Compound  Case  Method  Remark  Result
clean monoclinic HfO2(001) slab  F atom (bonded to C, and to Hf of the surface; F-C 1.48 Å, F-surface Hf 2.35 Å) of intact adsorbed hexafluorobutadiene, areal coverage of 0.95 per square nanometer  PBEsol ΔSCF on r2SCAN+rVV10 geometries  not checked against measurements; the surface is metastable, as it has a lower form; at best metastable, as a reacted form is lower; a bond of the surface opens  F 1s CLS (ref. F bonded to C in C4F6 gas, heavy-neighbour distance 1.31 Å) -2.38 eV
clean (101) face of TiO2 in the anatase structure  F atom (bonded to C; one of 4 alike) of intact adsorbed hexafluorobutadiene, areal coverage of 0.86 per square nanometer  HSE06 ΔSCF on r2SCAN+rVV10 geometries  not checked against measurements; at best metastable, as a reacted form is lower  gas-phase-referenced F 1s CLS (C4F6, F bonded to C, F–C 1.31 Å) -0.30 eV